First-principles data

Ni$_{3}$Fe$_{2}$(10$\bar{1}$1) surface (R$\bar{3}$m, no. 166), thickness t = 8.5 Å
functional: PBEsol
mean nearest-neighbour distance: 2.398 Å
distance between the top and bottom atomic planes of the slab: 7.909 Å
separation of the closest pair of atoms: 2.370 Å